Computed values

When monoclinic MnZnF4 (space group P21/c) is calculated with HSE06 (remark: not the ground state), the shortest distance between two atoms is 2.041 Å. We ran SevenNet-l3i5 (machine-learned potential) on the (11-20) surface plane of rhombohedral KRhTe2 (space group R3m) (film 10.2 angstroms in thickness) and found that its surface energy is 0.35 J/m².